Calculated properties

compound  case  functional  remark  electron affinity [eV]
GaAsP2  freestanding sheet, uniaxial Δa/a_0 = +1.5%, with a the shortest lattice vector  GGA-PBEsol  doubtful  5.24
Bi2S3  freestanding sheet  GGA-PBEsol  -  5.36
GeBi2SeTe3  freestanding sheet  rVV10  doubtful  4.26
InOCl  freestanding sheet, isotropic in-plane strain of +1.2%  HSE  -  4.88
HfW2S3Se3  freestanding sheet, isotropic in-plane strain of +1.5%  LDA  doubtful  5.62
AsSbSeTe2  freestanding sheet  GGA-PBE  doubtful  4.86
ZrNBr  freestanding sheet  TPSS  -  4.58
In2SeS  sheet, +1.2% biaxial strain in its plane  HSE06@PBE  doubtful  4.51
WMoS2Te2  sheet  LDA  -  4.13
GaS  sheet  LDA  -  3.82
LiAlI4  freestanding sheet  HSE  -  4.13
LuInAsCl  freestanding sheet  PBE+D3(BJ)  doubtful  3.19
Sb2Te3  freestanding sheet  LDA  -  4.42
MgCl2  freestanding sheet  GGA-PBE  -  2.28
AlSe  freestanding sheet  GGA-PBEsol  -  3.58
HfPtSe2Te2  freestanding sheet  SCAN  doubtful  4.52
BiAsSeTe2  freestanding sheet  GGA-PBE  doubtful  4.51
PbO  freestanding sheet  HSE  -  1.78
BiSbSe3  freestanding sheet, isotropic in-plane strain of +4.8%  GGA-PBE  -  5.65
Sn2SSe  sheet  rev-vdW-DF2  -  3.58
PtAsF  sheet, +0.75% uniaxial strain in its plane, at right angles to a shortest lattice vector  HSE  doubtful  4.07
GeSb2Te4  freestanding sheet  r²SCAN  doubtful  4.14
SnO  freestanding sheet  GGA-PBE  -  2.10
Ge2In2S5  freestanding sheet  GGA-PBEsol  -  5.31